Simulation summary

crystal & symmetry & method & remark & result & lab value \\
\hline
Mn₂Na₃SbO₆ & C2/m, No. 12 & Boltzmann equation in r2SCAN+U & without scattering by spins & ratio of maximum to minimum directional lattice thermal conductivity at 300 K from the Boltzmann transport equation with r2SCAN+U 1.41; smallest principal value of the lattice thermal conductivity tensor at 300 K from the Boltzmann transport equation with r²SCAN+U 4.52 W/m·K; κl,avg (300 K, phonon BTE, r2SCAN+U) 5.64 W/m·K; r2SCAN+U direction-averaged lattice thermal conductivity κL for 50 nm grains at 300 K 3.4 W/m·K & - \\
wolframite-type MoMnO₄ & - & Boltzmann equation in r2SCAN+U & without scattering by spins & ratio of maximum to minimum directional lattice thermal conductivity at 300 K from the Boltzmann transport equation with r2SCAN+U 2.62; lattice thermal conductivity along the least conductive direction at 300 K (r2SCAN+U) 2.72 W/m·K; κl,avg (300 K, phonon BTE, r2SCAN+U) 4.76 W/m·K & - \\
Nb₆Cu₁₁O₂₆ & P1̄, No. 2 & Boltzmann equation in r2SCAN+U & without scattering by spins & ratio of maximum to minimum directional lattice thermal conductivity at 300 K from the Boltzmann transport equation with r2SCAN+U 1.51; smallest principal value of the lattice thermal conductivity tensor at 300 K from the Boltzmann transport equation with r²SCAN+U 2.43 W/m·K; average κ_lat (r2SCAN+U, 300 K) 3.08 W/m·K & - \\
SrZnMnP₂O₈ & P1̄, No. 2 & Boltzmann equation in r2SCAN+U & without scattering by spins & ratio of maximum to minimum directional lattice thermal conductivity at 300 K from the Boltzmann transport equation with r2SCAN+U 1.24; smallest principal value of the lattice thermal conductivity tensor at 300 K from the Boltzmann transport equation with r²SCAN+U 1.98 W/m·K; average κ_lat (r2SCAN+U, 300 K) 2.21 W/m·K & - \\
MnAs₂O₆ & P3̄1m, No. 162 & Boltzmann equation in r2SCAN+U & without scattering by spins & ratio of maximum to minimum directional lattice thermal conductivity at 300 K from the Boltzmann transport equation with r2SCAN+U 2.74; smallest principal value of the lattice thermal conductivity tensor at 300 K from the Boltzmann transport equation with r²SCAN+U 6.67 W/m·K; average κ_lat (r2SCAN+U, 300 K) 14.4 W/m·K & - \\
CuGeO₃ & P2₁/c, No. 14 & Boltzmann equation in r2SCAN+U & without scattering by spins & ratio of maximum to minimum directional lattice thermal conductivity at 300 K from the Boltzmann transport equation with r2SCAN+U 1.52; smallest principal value of the lattice thermal conductivity tensor at 300 K from the Boltzmann transport equation with r²SCAN+U 9.63 W/m·K; average κ_lat (r2SCAN+U, 300 K) 11.62 W/m·K & - \\
V₆Ag₁₁O₂₆ & P1̄, No. 2 & Boltzmann equation in r2SCAN+U & without scattering by spins & ratio of maximum to minimum directional lattice thermal conductivity at 300 K from the Boltzmann transport equation with r2SCAN+U 1.60; smallest principal value of the lattice thermal conductivity tensor at 300 K from the Boltzmann transport equation with r²SCAN+U 1.08 W/m·K; average κ_lat (r2SCAN+U, 300 K) 1.34 W/m·K & - \\
ZnFe2O4 & Imma & Boltzmann equation in r2SCAN+U & without scattering by spins & ratio of maximum to minimum directional lattice thermal conductivity at 300 K from the Boltzmann transport equation with r2SCAN+U 1.12; smallest principal value of the lattice thermal conductivity tensor at 300 K from the Boltzmann transport equation with r²SCAN+U 12.08 W/m·K; κl,avg (300 K, phonon BTE, r2SCAN+U) 12.79 W/m·K; r2SCAN+U direction-averaged lattice thermal conductivity κL for 50 nm grains at 300 K 5.0 W/m·K & ZnFe2O4 (normal spinel, Fd-3m): thermal conductivity 6.28 W/(m K) (298 K, approximate value) \\
Mg2FeNb2O8 & C2/c & Boltzmann equation in r2SCAN+U & without scattering by spins & ratio of maximum to minimum directional lattice thermal conductivity at 300 K from the Boltzmann transport equation with r2SCAN+U 1.50; smallest principal value of the lattice thermal conductivity tensor at 300 K from the Boltzmann transport equation with r²SCAN+U 3.86 W/m·K; average κ_lat (r2SCAN+U, 300 K) 4.70 W/m·K & - \\
monoclinic perovskite MnBiO₃ & C2/c, No. 15 & Boltzmann equation in r2SCAN+U & without scattering by spins & ratio of maximum to minimum directional lattice thermal conductivity at 300 K from the Boltzmann transport equation with r2SCAN+U 1.30; smallest principal value of the lattice thermal conductivity tensor at 300 K from the Boltzmann transport equation with r²SCAN+U 2.31 W/m·K; κl,avg (300 K, phonon BTE, r2SCAN+U) 2.56 W/m·K & - \\
PtCu₂Y₂Sr₂BaO₁₀ & Cm, No. 8 & Boltzmann equation in r2SCAN+U & without scattering by spins & ratio of maximum to minimum directional lattice thermal conductivity at 300 K from the Boltzmann transport equation with r2SCAN+U 1.49; smallest principal value of the lattice thermal conductivity tensor at 300 K from the Boltzmann transport equation with r²SCAN+U 1.74 W/m·K; average κ_lat (r2SCAN+U, 300 K) 2.29 W/m·K & - \\
WFe₂O₆ & Pbcn, No. 60 & Boltzmann equation in r2SCAN+U & without scattering by spins & ratio of maximum to minimum directional lattice thermal conductivity at 300 K from the Boltzmann transport equation with r2SCAN+U 1.77; smallest principal value of the lattice thermal conductivity tensor at 300 K from the Boltzmann transport equation with r²SCAN+U 3.51 W/m·K; average κ_lat (r2SCAN+U, 300 K) 4.90 W/m·K & - \\